DFT results

With r2SCAN+rVV10, we obtain for the reaction C6H11O* + H2O → C6H12O + OH* at a full inhibitor layer of 3-hexyne (bound by hexyne + H* → C6H11*; 2.8 per nm²) on wurtzite CoO(0001) with 5.7 bridging OH per nm² (a model of native cobalt oxide) (supercell area of 1.40 nm²) (remark: this method missed its lab check on layers' densities and losses; a higher saddle may lie on the way; includes a rearrangement of the surface; the top comes before the co-reactant splits) an activation barrier from the adsorbed state of 1.25 eV.
With ωB97M-V//r2SCAN+rVV10, we obtain for the reaction SiMe2Cl2 → SiMe2Cl* + Cl* (with one of the surface's OH pulled off it and onto the Si in the product's settled form, so that the unit has no bond to the surface; SiMe2Cl2 = dichlorodimethylsilane) on non-crystalline Al₂O₃ with 7.2 surface OH groups per square nanometer (supercell area of 1.11 nm²) (remark: r2SCAN+rVV10 missed its lab check on barriers; a lower path may exist; one patch of a glass that a learned potential made; the slab has a lower form) an activation barrier from the adsorbed state of 1.22 eV and a transition-state level, with the zero of energy at the separated reactants of 0.27 eV.
Calculations on the reaction MoCl5 → MoCl4* + Cl* at a full inhibitor layer of butanethiol (bound by BuSH → C4H9S* + H*; 3.6 per nm²) on clean CoSi₂(111) terminated by a Si-Co-Si trilayer (supercell area of 1.10 nm²) with optB88-vdW//r2SCAN+rVV10 (remark: not checked against measurements; from a constrained structure, not a true saddle; the adsorbed precursor is ionized, so this holds only at about one per cell) yield an activation barrier from the adsorbed state of 0.34 eV.
With optB88-vdW//r2SCAN+rVV10, we obtain for the reaction C7H18NSi* → CH2* + C6H16NSi* at a full inhibitor layer of (diethylamino)trimethylsilane (bound by SiMe3(NEt2) → SiC7H18N* + ½ H2; 2.0 per nm²) on clean tungsten (110) surface (supercell area of 1.48 nm²) (remark: r2SCAN+rVV10 missed its lab check on layers' densities and losses) an activation energy of 0.08 eV.
Calculations on the reaction MoO2(acac)* + H2 → (MoO2(acac)·H2)* (with its H-H bond parted) on amorphous TiO2 with 4.1 OH per nm², carrying the product of O-H* + MoO2(acac)2 → O-MoO2(acac)* + Hacac (1.46 nm² cell) with HSE06-D3(BJ)//r2SCAN+rVV10 (remark: not checked against measurements; one patch of a glass that a learned potential made; the precursor's own reaction is doubtful) yield an activation barrier from the adsorbed state of 2.17 eV and a transition-state level, with the zero of energy at the separated reactants of 2.03 eV.
Calculations on the reaction MoOCl3* + H2 → MoHOCl2* + HCl on amorphous WO3 with 4.1 OH per nm² (a model of tungsten's native oxide), carrying the product of O-H* + MoOCl4 → O-MoOCl3* + HCl (1.46 nm² cell) with r2SCAN+rVV10 (remark: not checked against measurements; one patch of a glass that a learned potential made; the precursor's own reaction is doubtful; the reference surface relaxed to a lower form) yield an activation barrier from the adsorbed state of 1.32 eV, a transition-state level, with the zero of energy at the separated reactants of 1.21 eV, a reaction energy to the adsorbed products, relative to the separated reactants of 0.78 eV, a ΔE, separated reactants → separated products of 1.12 eV and a desorption energy of the gaseous by-product of 0.35 eV.
With optB88-vdW//r2SCAN+rVV10, we obtain for the reaction Ru(tmm)(CO)3 → Ru(tmm)(CO)2* + CO (Ru(tmm)(CO)3 = tricarbonyl(trimethylenemethane)ruthenium) on germanium (100) surface, 2×1 dimer reconstruction, with one hydrogen atom on each dimer atom (supercell area of 1.28 nm²) (remark: r2SCAN+rVV10 missed its lab check on barriers) an activation barrier from the adsorbed state of 1.51 eV and a transition-state level, with the zero of energy at the separated reactants of 0.98 eV.
With optB88-vdW//r2SCAN+rVV10, we obtain for the reaction Ru(tmm)(CO)3 → Ru(tmm)(CO)2* + CO* (Ru(tmm)(CO)3 = tricarbonyl(trimethylenemethane)ruthenium) on clean copper (100) surface (supercell area of 1.01 nm²) (remark: r2SCAN+rVV10 missed its lab check on barriers; a higher saddle may lie on the way; the adsorbed molecule has a nearly broken bond) an activation barrier from the adsorbed state of 0.89 eV.
Calculations on the reaction MoH(C5H5)2* + H2 → MoH2(C5H5)* + CpH on amorphous HfO2 with 6.7 OH per nm², carrying the product of O-H* + MoCp2H2 → O-MoH(C5H5)2* + H2 (1.19 nm² cell) with HSE06-D3(BJ)//r2SCAN+rVV10 (remark: not checked against measurements; a lower path may exist; one patch of a glass that a learned potential made; the reference surface relaxed to a lower form) yield an activation barrier from the adsorbed state of 1.88 eV and a transition-state level, with the zero of energy at the separated reactants of 1.74 eV.
Calculations on the reaction Ru(C6H6)(chd·H)* + H2 → RuH(C6H6)* + chd·H2 on amorphous MoO3 with 4.1 OH per nm² (a model of molybdenum's native oxide), carrying the product of O-H* + Ru(C6H6)(chd) → O-Ru(C6H6)(chd·H)* (1.46 nm² cell) with rev-vdW-DF2//r2SCAN+rVV10 (remark: not checked against measurements; a lower path may exist; one patch of a glass that a learned potential made; the precursor's own reaction is doubtful) yield an activation barrier from the adsorbed state of 1.57 eV and a transition-state level, with the zero of energy at the separated reactants of 1.45 eV.
Calculations on the reaction RuO4 → RuO3* + O* on TiC(100) (clean surface) (supercell area of 1.21 nm²) with rev-vdW-DF2//r2SCAN+rVV10 (remark: r2SCAN+rVV10 missed its lab check on barriers; a structure isn't fully relaxed; its electronic state is in doubt) yield an activation barrier from the adsorbed state of 1.07 eV and a transition-state level, with the zero of energy at the separated reactants of -2.85 eV.
With optB88-vdW//r2SCAN+rVV10, we obtain for the reaction Si-H* + PH2(tBu) → Si-PH(tBu)* + H2 (PH2(tBu) = (tert-butyl)phosphine) on Si0.5Ge0.5(100)-(2×1), with one H on each dimer atom (1.22 nm² cell) (remark: r2SCAN+rVV10 missed its lab check on barriers; one random arrangement of the alloy) an activation barrier from the adsorbed state of 1.86 eV and a transition-state level, with the zero of energy at the separated reactants of 1.39 eV.
With rev-vdW-DF2//r2SCAN+rVV10, we obtain for the reaction C6H6N* + H2 → aniline + H* at a full inhibitor layer of aniline (bound by aniline → C6H6N* + H*; 4.5 per nm²) on pristine C54-TiSi₂(001) (supercell area of 1.57 nm²) (remark: r2SCAN+rVV10 missed its lab check on layers' densities and losses; the slab has a lower form) an activation barrier from the adsorbed state of 0.99 eV and a transition-state level, with the zero of energy at the separated reactants of 0.85 eV.
With ωB97M-V//r2SCAN+rVV10, we obtain for the reaction N-H* + RuCp2 → N-Ru(C5H5)* + CpH (RuCp2 = bis(cyclopentadienyl)ruthenium) on Si(100)-(2×1), with one NH2 and one H on each dimer, and every NH2 on the same side of the row (1.18 nm² cell) (remark: r2SCAN+rVV10 missed its lab check on barriers; a higher saddle may lie on the way) an activation barrier from the adsorbed state of 2.81 eV and a transition-state level, with the zero of energy at the separated reactants of 2.06 eV.
With rev-vdW-DF2//r2SCAN+rVV10, we obtain for the reaction Ru(EtCp)2 → Ru(EtCp)* + EtCp* (Ru(EtCp)2 = bis(ethylcyclopentadienyl)ruthenium) on bare c-TaN(100) (distorted) (supercell area of 1.54 nm²) (remark: r2SCAN+rVV10 missed its lab check on barriers; a higher saddle may lie on the way; a structure isn't fully relaxed; its electronic state is in doubt; the ideal slab's distortion is peculiar to this cell; the saddle may be that of another motion) an activation barrier from the adsorbed state of 0.94 eV and a transition-state level, with the zero of energy at the separated reactants of 0.04 eV.
Calculations on the reaction Rh(acac)3 → Rh(acac)2* + acac* (Rh(acac)3 = tris(acetylacetonato)rhodium) on TiN(100) (clean surface) (supercell area of 1.78 nm²) with rev-vdW-DF2//r2SCAN+rVV10 (remark: r2SCAN+rVV10 missed its lab check on barriers; a higher saddle may lie on the way; crowded by its periodic images; the adsorbed molecule has a nearly broken bond) yield an activation barrier from the adsorbed state of 0.57 eV.
Calculations on the reaction Ir(MeCp)(chd) → C12H14Ir* + H* (by C-H scission; Ir(MeCp)(chd) = (1,3-cyclohexadiene)(methylcyclopentadienyl)iridium) on bare Ru(0001) (1.01 nm² cell) with rev-vdW-DF2//r2SCAN+rVV10 (remark: r2SCAN+rVV10 missed its lab check on barriers; a higher saddle may lie on the way; crowded by its periodic images; the adsorbed molecule has a nearly broken bond) yield an activation barrier from the adsorbed state of 0.98 eV.
With ωB97M-V//r2SCAN+rVV10, we obtain for the reaction Si-H* + Ru(EtCp)2 → Si-Ru(EtCp)* + EtCpH (Ru(EtCp)2 = bis(ethylcyclopentadienyl)ruthenium) on β-Si3N4(0001) with 6.0 Si-H and 6.0 NH per nm² (1.50 nm² cell) (remark: r2SCAN+rVV10 missed its lab check on barriers) an activation barrier from the adsorbed state of 3.18 eV and a transition-state level, with the zero of energy at the separated reactants of 2.29 eV.
Calculations on the reaction C6H6O3P* + H* → PhPO3H2 at a full inhibitor layer of phenylphosphonic acid (bound by PhPO3H2 + OH* → PC6H6O3* + H2O; 3.4 per nm²) on non-crystalline SiO₂ with 4.1 surface OH groups per square nanometer (supercell area of 1.45 nm²) with rev-vdW-DF2//r2SCAN+rVV10 (remark: r2SCAN+rVV10 missed its lab check on layers' densities and losses; one patch of a glass that a learned potential made; the saddle may be that of another motion; the slab has a lower form) yield an activation energy of 2.21 eV.
Calculations on the reaction [C5H4N]* + MoF6 → F* + [C5H4N]MoF5* at a full inhibitor layer of pyridine (bound by pyridine → C5H4N* + ½ H2; 4.6 per nm²) on bare Mo(110) (1.54 nm² cell) with r2SCAN+rVV10 (remark: not checked against measurements; from a constrained structure, not a true saddle; the adsorbed precursor is ionized, so this holds only at about one per cell) yield an activation barrier from the adsorbed state of 1.49 eV.
Calculations on the reaction MoO2(acac)* + H2 → MoHO2* + Hacac on O-MoO₂(acac)*-modified a-Ta₂O₅ (4.7 OH per square nanometre), the chemisorbed product of O-H* + MoO₂(acac)2 → O-MoO₂(acac)* + Hacac (supercell area of 1.27 nm²) with r2SCAN+rVV10 (remark: not checked against measurements; one patch of a glass that a learned potential made; the precursor's own reaction is doubtful; the reference surface relaxed to a lower form; the slab has a lower form) yield an activation barrier from the adsorbed state of 1.40 eV, a transition-state level, with the zero of energy at the separated reactants of 1.28 eV, a reaction energy to the adsorbed products, relative to the separated reactants of 0.08 eV, a ΔE, separated reactants → separated products of 1.75 eV and a desorption energy of the gaseous by-product of 1.67 eV.
Calculations on the reaction Ru(chd)(CO)3 → C9H7O3Ru* + H* (by C-H scission; Ru(chd)(CO)3 = tricarbonyl(1,3-cyclohexadiene)ruthenium) on disordered RuO₂ on Ru(0001) with an OH density of 3.8 nm⁻² (ruthenium native-oxide model) (supercell area of 1.57 nm²) with r2SCAN+rVV10 (remark: this method missed its lab check on barriers; a lower, reacted state exists; one patch of a glass that a learned potential made) yield an activation barrier from the adsorbed state of 1.12 eV.
Calculations on the reaction O-H* + MoO2Cl2 → O-MoOCl2(OH)* on hydroxylated rutile SnO₂ (110) slab with 4.7 terminal OH/nm² and 4.7 bridging OH/nm² (supercell area of 1.29 nm²) with HSE06-D3(BJ)//r2SCAN+rVV10 (remark: r2SCAN+rVV10 missed its lab check on barriers; a lower path may exist; other bonds change too; sensitive to the slab's thickness) yield an activation barrier from the adsorbed state of 0.50 eV and a transition-state level, with the zero of energy at the separated reactants of -0.65 eV.
With RPBE//r2SCAN+rVV10, we obtain for the reaction HfCp(NMe2)3 → Hf(NMe2)3* + C5H5* (with further changes of bonds; HfCp(NMe2)3 = (cyclopentadienyl)tris(dimethylamido)hafnium) on bare NiSi(010) surface, indexed in Pnma with b as the shortest axis (supercell area of 1.13 nm²) (remark: r2SCAN+rVV10 missed its lab check on barriers; a lower path may exist; crowded by its periodic images; other bonds change too; the slab has a lower form) an activation barrier from the adsorbed state of 1.38 eV and a transition-state level, with the zero of energy at the separated reactants of 2.26 eV.